[r2SCAN] InB4Sb5 (space group Cm), Ge substituting for B (site 2 of 2), 1 in 12: DOS within ~0.4 eV of EF = 0.150 states/eV per atom
[vdW-DF3-opt2] Rh₆PtGa (space group C2/m): DOS within ~0.4 eV of EF = 1.237 states/eV per atom
[PBEsol] In₄Sb₃Se (space group I4̄2m), point defect W(Sb) (site 2 of 2), 1 of 12 replaced: DOS within ~0.4 eV of EF = 0.345 states/eV per atom
[HSE06] Ni₆Ga₂N (space group Fm3̄m): DOS within ~0.4 eV of EF = 0.338 states/eV per atom
[HISS] CaHf₄S₈ (space group R3̄m), neutral point defect V(Hf) (site 2 of 2), supercell size: 26 atoms: DOS within ~0.4 eV of EF = 0.294 states/eV per atom
[HSE06] ScFe4Si2 (space group P42/mnm), neutral Sc vacancy, 28-atom cell: DOS within ~0.4 eV of EF = 0.432 states/eV per atom, spin polarisation in the vicinity of the Fermi level = -14.45 %, net magnetic moment of the simulation cell (spin only) = 39.25 Bohr magnetons, maximum site-projected spin moment = 2.803 Bohr magnetons
[HISS] CrSi₄P₄ (space group P1), neutral point defect V(P) (site 3 of 4), supercell size: 36 atoms: DOS within ~0.4 eV of EF = 0.117 states/eV per atom, spin polarisation in the vicinity of the Fermi level = -72.66 %, net magnetic moment of the simulation cell (spin only) = 11 Bohr magnetons, maximum site-projected spin moment = 3.249 Bohr magnetons
[optB86b-vdW] LaCo2BP (space group I4mm), neutral La vacancy, 25-atom cell: DOS within ~0.4 eV of EF = 0.613 states/eV per atom
[HSE12] La4SbAs2Te (space group P2/m), neutral Sb vacancy, 32-atom cell: DOS within ~0.4 eV of EF = 0.321 states/eV per atom
[TASK] Mn5Si3-type Zr5Si3 (space group P63/mcm): DOS within ~0.4 eV of EF = 0.429 states/eV per atom
[PBEsol] Hf₅Co₂Au (space group I4/mcm), point defect Ga(Au), 1 of 4 replaced: DOS within ~0.4 eV of EF = 1.043 states/eV per atom
[PBEsol] Fe₃Co₄Ni₅ (space group P2/m): DOS within ~0.4 eV of EF = 0.892 states/eV per atom, spin polarisation in the vicinity of the Fermi level = -42.10 %, maximum site-projected spin moment = 2.723 Bohr magnetons
[MVS] TiIrCuAl₆ (space group P4mm), neutral point defect Ti(Ir), supercell size: 36 atoms: DOS within ~0.4 eV of EF = 0.416 states/eV per atom
[HSE06] Ba₃Pt₇Sn₂ (space group C2/m), neutral point defect V(Sn), supercell size: 36 atoms: DOS within ~0.4 eV of EF = 0.332 states/eV per atom
[MS-PBEl] Mg₇InSn₂ (space group I4/mmm), point defect Bi(Sn), x_Bi = 10%: DOS within ~0.4 eV of EF = 0.277 states/eV per atom
[MN15-L] VCrFe₂ (space group F4̄3m) (remark: doubtful): DOS within ~0.4 eV of EF = 1.045 states/eV per atom, spin polarisation in the vicinity of the Fermi level = -9.67 %, maximum site-projected spin moment = 2.792 Bohr magnetons
[MS1] HfZrAg (space group P4/nmm), neutral Zr vacancy, 24-atom cell: DOS within ~0.4 eV of EF = 0.941 states/eV per atom
[HISS+SOC] Ta3Ti2VC6 (space group P-1), Nb substituting for Ta (site 2 of 2), 1 in 6: DOS within ~0.4 eV of EF = 0.263 states/eV per atom
[HSE06] Ta₆W₅Al (space group C2/m): DOS within ~0.4 eV of EF = 0.576 states/eV per atom
[HISS] Sr₂NiCuAs₂ (space group P6̄m2), neutral point defect Cu(As) (next to 3 Ni), supercell size: 24 atoms (remark: doubtful): DOS within ~0.4 eV of EF = 0.210 states/eV per atom
[HSE06] Ta₃Mo₈ (space group C2/m), point defect Hf(Ta) (site 2 of 2), 1 of 9 replaced: DOS within ~0.4 eV of EF = 0.396 states/eV per atom
[HSE06] Ti5V3C2N2 (space group Cm), B substituting for C (next to 3 Ti and 3 V), 1 in 4: DOS within ~0.4 eV of EF = 0.368 states/eV per atom
[r2SCAN] T′-La₂CuO₄, point defect Se(Cu), 1 of 5 replaced: DOS within ~0.4 eV of EF = 0.139 states/eV per atom
[r2SCAN] YPtPdIn (space group P63mc), neutral Pt vacancy, 32-atom cell: DOS within ~0.4 eV of EF = 0.511 states/eV per atom